DFT results

[r2SCAN+rVV10] Zr-alloyed polar Pca2₁ HfO2 with Zr on 75% of cation sites, at zero stress, one Zr24Hf8O64 SQS realization, spatially uniform switching, roles of polar and spacer layers exchanged (remark: not checked against measurements; another path to the same state is lower): switching barrier = 103.1 meV per formula unit
[HSE06 on r2SCAN+rVV10 geometries] Ba-substituted polar orthorhombic HfO2 with Ba on 3.12% of cation sites and 1.56% of the O sites vacant to compensate it, (001) layer, -2% biaxial strain, one quasi-random Hf31BaO63 structure, lowest polarization-inversion path found with no constraint on the path, 32 formula units (remark: not checked against measurements; the path passes a structure below both polar states): switching barrier = 32.2 meV per formula unit
[HSE06 on r2SCAN+rVV10 geometries] polar orthorhombic (Pca2_1) Hf0.5Zr0.5O2, Y on 12.5% of cation sites, Ti on 6.25% of cation sites, compensating O vacancies on 3.12% of O sites, no applied stress, one quasirandom Hf13Zr13Y4Ti2O62 supercell, single-domain homogeneous reversal, Pbcm-mediated, O crossing from one side of the cation planes to the other (remark: not checked against measurements): switching barrier = 156.2 meV per formula unit
[r2SCAN+rVV10] polar orthorhombic (Pca21) Hf0.5Zr0.5O2 with Si on 6.25% of the cation sites, (001) film at -3% biaxial strain, one quasi-random Hf15Zr15Si2O64 cell, lowest unconstrained path found for polarization reversal in 32 formula units (remark: not checked against measurements): switching barrier = 23.5 meV per formula unit
[r2SCAN] wurtzite AlN doped with 16.7% Y on the cation sites, -1% biaxially strained (0001) film, disorder represented by a single Al40Y8N48 SQS, concerted polarization flip through the flat-layered hexagonal structure (remark: not checked against measurements): switching barrier = 466.6 meV per formula unit, energy of the reversed state relative to the start, with the dopants left in place = 6.2 meV per formula unit
[PBEsol] polar orthorhombic (Pca21) Hf0.5Zr0.5O2 with Gd on 12.5% of the cation sites and Ta on 12.5% of the cation sites, no applied stress, one quasirandom Hf12Zr12Gd4Ta4O64 supercell, single-domain homogeneous reversal, Pbcm-mediated, O crossing from one side of the cation planes to the other (remark: not checked against measurements): switching barrier = 130.1 meV per formula unit, energy of the reversed state relative to the start, with the dopants left in place = 0.3 meV per formula unit, spontaneous polarization (half the charge switched along c) = 66.9 μC/cm²
[PBEsol] wurtzite Al0.83Sc0.17N doped with 8.33% Lu on the cation sites, zero external stress, single Al36Sc8Lu4N48 SQS cell, concerted ferroelectric switching via layered hexagonal geometry (remark: not checked against measurements): switching barrier = 104.2 meV per formula unit, energy of the reversed state relative to the start, with the dopants left in place = 3.3 meV per formula unit, spontaneous polarization (half the charge switched along c) = 114.7 μC/cm²
[r2SCAN+rVV10] anion-doped polar o-HfO2 with 6.25% of the anion sites occupied by N and 3.12% of the O sites vacant as charge compensation, stress: 0, cell: Hf32O58N4, polarization switching: homogeneous, path: via tetragonal (remark: not checked against measurements; the tetragonal structure is distorted): switching barrier = 34.0 meV per formula unit, energy of the reversed state relative to the start, with the dopants left in place = 9.3 meV per formula unit, spontaneous polarization (half the charge switched along c) = 41.4 μC/cm²
[r2SCAN+rVV10] polar orthorhombic (Pca21) HfO2 with Sn on 3.12% of the cation sites and uncompensated vacancies on 1.56% of the O sites, stress-free, one quasi-random Hf31SnO63 cell, uniform polarization reversal with oxygen crossing the cation planes, through Pbcm (remark: not checked against measurements): switching barrier = 156.4 meV per formula unit, energy of the reversed state relative to the start, with the dopants left in place = 0.0 meV per formula unit, spontaneous polarization (half the charge switched along c) = 67.5 μC/cm²
[PBEsol] polar orthorhombic (Pca21) ZrO2 with Al on 6.25% of the cation sites, compensating vacancies on 1.56% of the O sites and uncompensated vacancies on 1.56% of the O sites, stress-free, one quasi-random Zr30Al2O62 cell, uniform polarization reversal with the polar and spacer layers swapping roles (remark: not checked against measurements): switching barrier = 47.6 meV per formula unit, energy of the reversed state relative to the start, with the dopants left in place = 42.7 meV per formula unit, spontaneous polarization (half the charge switched along c) = 45.0 μC/cm²
[r2SCAN+rVV10] As-doped wurtzite GaN (8.33% anion substitution), σ = 0, Ga48N44As4 cell, uniform +P → layered hexagonal → −P switching (remark: not checked against measurements): switching barrier = 534.9 meV per formula unit, energy of the reversed state relative to the start, with the dopants left in place = 0.0 meV per formula unit, spontaneous polarization (half the charge switched along c) = 127.9 μC/cm²
[HSE06 on r2SCAN+rVV10 geometries] polar orthorhombic (Pca21) ZrO2 with La on 12.5% of the cation sites and F on 6.25% of the anion sites, stress-free, one quasi-random Zr28La4O60F4 cell, uniform polarization reversal with oxygen crossing the cation planes, through Pbcm (remark: not checked against measurements): switching barrier = 157.2 meV per formula unit
[PBEsol] polar orthorhombic (Pca21) ZrO2 with Sc on 6.25% of the cation sites and compensating vacancies on 1.56% of the O sites, (111) film at +3% biaxial strain, one quasi-random Zr30Sc2O63 cell, uniform polarization reversal with oxygen crossing the cation planes, through Pbcm (remark: not checked against measurements; the polar phase is strongly distorted): switching barrier = 157.7 meV per formula unit, energy of the reversed state relative to the start, with the dopants left in place = -5.0 meV per formula unit, spontaneous polarization (half the charge switched along c) = 75.4 μC/cm²
[HSE06 on r2SCAN+rVV10 geometries] wurtzite GaN with Li on 8.33% of the cation sites and Nb on 8.33% of the cation sites, stress-free, one quasi-random Ga40Li4Nb4N48 cell, uniform polarization reversal through the layered hexagonal structure (remark: not checked against measurements): switching barrier = 272.5 meV per formula unit
[r2SCAN+rVV10] orthorhombic Pca21 ZrO2 in which Ge occupies 12.5% of the cation sites as a cluster of neighbouring dopants, stress: 0, cell: Zr28Ge4O64, polarization switching: homogeneous, path: via tetragonal (remark: not checked against measurements): switching barrier = 24.5 meV per formula unit, energy of the reversed state relative to the start, with the dopants left in place = -0.1 meV per formula unit, spontaneous polarization (half the charge switched along c) = 36.8 μC/cm²
[r2SCAN] ZrO2, polar orthorhombic phase (Pca21), (111)-oriented layer strained biaxially by +1%, whole-crystal polarization flip where former spacer layers turn polar and former polar layers turn into spacers (remark: not checked against measurements): switching barrier = 36.9 meV per formula unit, spontaneous polarization (half the charge switched along c) = 48.8 μC/cm²
[r2SCAN] Mg-substituted polar orthorhombic Hf0.5Zr0.5O2 with Mg on 6.25% of cation sites and 3.12% of the O sites vacant to compensate it, at zero stress, one Hf15Zr15Mg2O62 SQS realization, spatially uniform switching, roles of polar and spacer layers exchanged (remark: not checked against measurements): switching barrier = 51.2 meV per formula unit, energy of the reversed state relative to the start, with the dopants left in place = 36.8 meV per formula unit, spontaneous polarization (half the charge switched along c) = 43.5 μC/cm²
[PBEsol] w-ZnO with 4.17% Sc and 2.08% compensating vacancies on the cation sublattice, stress-free, one Zn45Sc2O48 SQS, most favourable unconstrained ferroelectric reversal path identified in a cell of 48 f.u. (remark: not checked against measurements): switching barrier = 46.3 meV per formula unit
[PBEsol] polar orthorhombic (Pca21) HfO2 with Lu on 6.25% of the cation sites and Nb on 6.25% of the cation sites, at zero stress, one Hf28Lu2Nb2O64 SQS realization, spatially uniform switching, roles of polar and spacer layers exchanged (remark: not checked against measurements; another path to the same state is lower): switching barrier = 81.6 meV per formula unit
[LDA] Ce-alloyed polar Pca2₁ ZrO2 with Ce on 6.25% of cation sites, (111) film, -1% biaxial strain, Zr30Ce2O64 SQS cell, homogeneous polarization switching via Pbcm with O crossing the cation planes (remark: not checked against measurements): switching barrier = 128.0 meV per formula unit, energy of the reversed state relative to the start, with the dopants left in place = 2.7 meV per formula unit, spontaneous polarization (half the charge switched along c) = 67.3 μC/cm²
[PBEsol] Ca-substituted polar orthorhombic HfO2 with Ca on 3.12% of cation sites and 1.56% of the O sites vacant to compensate it, (001) layer, 0% biaxial strain, one quasi-random Hf31CaO63 structure, lowest polarization-inversion path found with no constraint on the path, 32 formula units (remark: not checked against measurements; the path passes a structure below both polar states): switching barrier = 32.1 meV per formula unit
[LDA] wurtzite AlN co-doped with Be on 2.08% of cation sites and O on 2.08% of anion sites, stress-free, one Al47BeN47O SQS, most favourable unconstrained ferroelectric reversal path identified in a cell of 48 f.u. (remark: not checked against measurements): switching barrier = 92.4 meV per formula unit
[PBEsol] Al-substituted polar orthorhombic ZrO2 with Al on 6.25% of cation sites and 1.56% of the O sites vacant to compensate it, ε = -1% (biaxial), (001) film, Zr30Al2O63 SQS supercell, uniform P reversal along the tetragonal-mediated path (remark: not checked against measurements): switching barrier = 40.9 meV per formula unit, energy of the reversed state relative to the start, with the dopants left in place = 38.1 meV per formula unit, spontaneous polarization (half the charge switched along c) = 46.2 μC/cm²
[r2SCAN+rVV10] wurtzite ZnO with Li on 8.33% of the cation sites and Ga on 8.33% of the cation sites, stress-free, one quasi-random Zn40Li4Ga4O48 cell, uniform polarization reversal through the layered hexagonal structure (remark: not checked against measurements): switching barrier = 71.1 meV per formula unit, energy of the reversed state relative to the start, with the dopants left in place = 0.2 meV per formula unit, spontaneous polarization (half the charge switched along c) = 84.8 μC/cm²